Compound & Symmetry & Functional & Transverse acoustic velocity v$_{T}$ in polycrystalline form [km/s] & Debye temperature from elastic constants [K] \\
\hline
Sc2In3Al3N8 & Cmm2 & GGA-PBE & 3.542 & 496.0 \\
orthorhombic ordered Sn$_{0.5}$Ge$_{0.1}$Si$_{0.4}$ & Imm2, #44 & DFT-LDA & 2.827 & 313.0 \\